Computed values

Within r²SCAN+rVV10 with HSE06 band edges, an As$_{\mathrm{Zn}}$ center in magnesium zinc selenide (MgZnSe$_2$) (space group P-4m2, tetragonal) (an ordered alloy) (remark: such peaks were too low in GaN) is found to have an emission peak energy for radiative hole capture in charge state 0 of 0.94 eV.